According to rev-vdW-DF2, CH3CHNHCH3 on Rh(111) has a minimum bond length from adsorbed-species carbon to surface rhodium of 2.10 angstrom, a minimum bond length from adsorbed-species nitrogen to surface rhodium of 2.12 angstrom, a d(C–C) in the adsorbate of 1.52 angstrom and a C–N bond length in the adsorbate of 1.48 angstrom.